Computed values

[r2SCAN+rVV10] ordered Ge0.75Si0.25 (R-3), Mn at the Si position, site fraction 1/16: ΔE_sub = 0.34 eV
[DFT (PBEsol)] Ag2CuPS4 (I-4), Ge substituting for P, 1 in 4: ΔE_sub = 0.07 eV
[r2SCAN+rVV10] NH4At (P-43m), P at the N position, site fraction 1/8: ΔE_sub = 2.19 eV
[AM05] Sc2RuZn4 (P4/nmm), Cu at the Zn position, site fraction 1/16 (remark: doubtful: it includes the strain energy of another functional's geometry): ΔE_sub = 0.46 eV
[DFT-LDA] HfGe3Si2N8 (C2/m), P at the N position (next to 1 Ge, 1 Hf and 2 Si), site fraction 1/16 (remark: doubtful: it includes the strain energy of another functional's geometry): ΔE_sub = 3.85 eV
[DFT (PBEsol)] Nb6FeSn (Pm-3), Co at the Fe position, site fraction 1/4: ΔE_sub = 0.03 eV
[BEEF-vdW] MnRh2S4 (I4_1/amd), Al at the Rh position, site fraction 1/8: ΔE_sub = -1.83 eV
[DFT (PBEsol)] CaInGe (P6_3/mmc), Ti at the Ca position (next to 6 Ge), site fraction 1/12 (remark: doubtful): ΔE_sub = 2.42 eV